DFT results

A neutral Co-on-Zn antisite in CoZnSnO4 [#74] (28-site supercell) was studied in HSE, where its net spin moment of the cell equals 15 μB and its largest spin moment on one atom equals 2.678 μB.
A N dopant on an O site (site 5 of 7) in BaH2SiP4O14 [#2] (dopant: N, 3.57%) was studied in GGA-PBEsol, where its net spin moment of the cell equals 1 μB.
A Zr dopant on an Ag site in tetragonal AgInS2 (sublattice concentration 1/10) was studied in DFT-LDA (remark: doubtful: the moment doesn't fit the electron count, so bands are partly filled on this k-mesh), where its net spin moment of the cell equals 1.991 μB and its largest spin moment on one atom equals 1.012 μB.
A Cl dopant on a Se site in Fr2PdSe2 [#71] (sublattice concentration 1/14) was studied in r²SCAN, where its net spin moment of the cell equals 1 μB and its largest spin moment on one atom equals 0.434 μB.